1. Be2GeSiP4 [I-4], Sb substituting for P, 1 in 16: HSE06 (remark: doubtful: it includes the strain energy of another functional's geometry) ΔE<sub>sub</sub> 1.43 eV
2. Ti<sub>2</sub>HfC<sub>2</sub>N(11-20) surface [P3m1], 6.2 Å thick: HSE06 work function φ 3.19 eV
3. V<sub>2</sub>SiO<sub>5</sub> [I4<sub>1</sub>/amd], Zr<sub>V</sub>, 1 in every 8 substituted: r²SCAN ΔE<sub>sub</sub> -2.25 eV
4. Hf3ZrP4 [P3m1], neutral Zr vacancy, 32-atom cell, from the pure elements: vdW-DF-cx (remark: doubtful: it includes the strain energy of another functional's geometry) E<sub>form</sub> 4.16 eV
5. MnZrSrBaO<sub>6</sub> [F-43m]: GGA-PBEsol (remark: not the ground state) incompressibility 177 GPa
6. NaTlS3 [Cm], P substituting for S (next to 2 S), 1 in 18: GGA-PBEsol total spin moment per cell 1 Bohr magnetons, maximum local spin moment 0.221 Bohr magnetons
7. In<sub>3</sub>Se [R-3m], S<sub>Se</sub>, 1 in every 7 substituted: r²SCAN density of states N(E) averaged over approximately E<sub>F</sub> ± 0.4 eV 0.366 states/eV per atom
8. Al<sub>3</sub>Fe<sub>4</sub>Si(110) surface [P4/mmm], 9.9 Å thick: LDA magnetization M 0.43 Bohr magnetons per atom
9. Ag<sub>2</sub>Au<sub>3</sub> [I4/mmm], Ag<sub>i</sub><sup>0</sup>, 25-atom host supercell: r²SCAN maximum host-atom displacement 1.161 Å
10. ZnAuMg<sub>2</sub>Ba [I4mm]: MS1 density of states N(E) averaged over approximately E<sub>F</sub> ± 0.2 eV 0.677 states/eV per atom
11. SnCdCu<sub>2</sub>SSe<sub>3</sub> [Cm], As<sub>Se</sub> (site 2 of 2), 1 in every 12 substituted: PET-OMAD-S (machine-learned potential) ΔE<sub>sub</sub> 0.98 eV
12. LaPd3In2 [P63/mmc], neutral In vacancy, 36-atom cell: r²SCAN average outward breathing displacement of the defect's nearest neighbours -0.074 Å, maximum host-atom displacement 0.488 Å
13. TeSe [P212121], (001) surface, 11.2 Å film: HSE06 calculated minimum vertical band gap 1.124 eV [measured: bulk Se0.5Te0.5 (alloy, P3121): optical gap = 0.75 eV (approximate, nominal composition, optical absorption)]
14. CuS [F-43m]: HSE06 density of states N(E) averaged over approximately E<sub>F</sub> ± 0.4 eV 0.590 states/eV per atom
15. GeSiC(010) surface [Cm], 9.9 Å thick: HSE06 (remark: doubtful) calculated energy gap 0.34 eV
16. FeSi [Pm-3m], Zn<sub>Si</sub>, 1 in every 16 substituted: r²SCAN unit-cell parameter a 2.731 Å, average distance from the dopant site to its 8 nearest neighbors 2.425 Å, change in average atomic volume 0.416 %